Calculated properties

Task: estimate the ωB97M-V//PBE0-D3(BJ) result for the gas-phase reaction MoO2I2 → MoO2I + I (remark: not checked against measurements).
Answer: molar enthalpy of reaction at 298 K 255.1 kJ/mol

Task: estimate the rev-vdW-DF2 result for CH(a) → C(a) + H(a) over the Co/Si-terminated CoSi(100) facet (remark: this method missed its lab check).
Answer: activation energy from the adsorbed reactant 1.85 eV

Q: What does harmonic transition-state theory on r²SCAN+rVV10//rev-vdW-DF2 give for SiO* → O* + Si* on Si-precovered Ru(0001) (15.7 Si atoms/nm²) (1.02 nm² of surface per periodic cell) (remark: the same calculation in rev-vdW-DF2 missed its lab check on clean surfaces' barriers; the layer is metastable; a lower path, on which other bonds change too, may exist; no saddle was found on the path)?
A: The log10 of the forward rate constant in s⁻¹ at 200 °C is 4.8, the log10 of the forward rate constant in s⁻¹ at 300 °C is 6.4, the log10 of the forward rate constant in s⁻¹ at 400 °C is 7.6, the common logarithm of the rate constant of the back reaction in s⁻¹ per site, at 300 °C and unit coverages is 7.1 and the base-10 logarithm of the reactive sticking coefficient at 300 °C is 0.0.

Q: What does transition-state theory on optB88-vdW//r²SCAN+rVV10 give for the reaction N-H* + WCl5 → N-WCl4* + HCl at a full inhibitor layer of acetylacetone (enol) (bound by Hacac + NH2* → C5H7O2* + NH3; 3.4 per nm²), less one molecule per cell, on a-Si₃N₄ with 4.3 NH₂/nm² and 4.3 NH/nm² (10 Pa gas pressure, 1.16 nm² cell) (remark: not checked against measurements; from a constrained structure, not a true saddle; its edge-sharing tetrahedra may be unusually reactive; one patch of a glass that a learned potential made; the slab has a lower form; the true top may be higher; with estimated vibrations)?
A: The base-10 logarithm of the per-site net rate in s⁻¹ at 250 °C, assuming no competing reactions is -6.8, the base-10 logarithm of the per-site net rate in s⁻¹ at 400 °C, assuming no competing reactions is -3.2 and the base-10 logarithm of the per-site net rate in s⁻¹ at 550 °C, assuming no competing reactions is -2.9.